According to ωB97M-V//r²SCAN+rVV10, the reaction O-Ni(C5H5)* + H2 → O-NiH* + CpH (co-reactant's ligand exchange; following O-H* + NiCp2 → O-Ni(C5H5)* + CpH; the grafted Ni is bonded to one O of the surface) on α-cristobalite SiO2(101) surface with a single-silanol density of 4.9 nm⁻² (1.63 nm² simulation cell) (remark: not checked against measurements) has an adsorption energy of the reactant before it reacts (negative values mean binding) of -0.09 eV, a ΔE_rxn from the separated reactants to the separated products of 1.37 eV, a reaction energy for the lowest-energy site found, between separated reactants and separated products of 1.31 eV, an energy change from separated reactants to products still adsorbed on the surface of 0.40 eV and a desorption energy of the gaseous product of 0.98 eV.